Calculated properties

Crystal, System, Theory, Height of the H atom above its initial position at 2.61 fs [Å], Height of the H atom above its initial position at 5.59 fs [Å], Height of the H atom above its initial position at 11.47 fs [Å]
"Si0.5Ge0.5(100)-(2×1), with one H on each dimer atom", "recoil ejection of H from the surface, kick 25° from the outward normal at a random open azimuth to the H atom, which has 1 H-Ge bond to the surface and is outermost, 1.22 nm² cell at 0 K, one trajectory after a recoil of 3.461 eV", r²SCAN molecular dynamics, 0.56, 1.01, 1.56